Simulation summary

compound  symmetry  method  net magnetic moment μ [μB/atom]
La2Ni4ZnGe3  P4mm  DFT-PBEsol  0.00
Cu3 Se4 Te1  Cmmm  r2SCAN+rVV10  0.00
La4 Rh3 Si1  Pmm2  DFT (r2SCAN)  0.00
Au1 Se2 Sn3  I4/mmm  r2SCAN+rVV10  0.00
Ti8CN3  Cmmm  DFT (r2SCAN)  0.00
PbPd2O4  I41/a  DFT-PBEsol  0.00
monoclinic ThC2  -  DFT (r2SCAN)  0.00
Cu2GeTeS2  Imm2  DFT (r2SCAN)  0.00